Computed values

crystal; symmetry; case; functional; enthalpy of formation [eV per atom]
Cu2Hg0.25Mn0.75SnS4; I-42m, #121; random substitutional alloy; r2SCAN meta-GGA; -0.55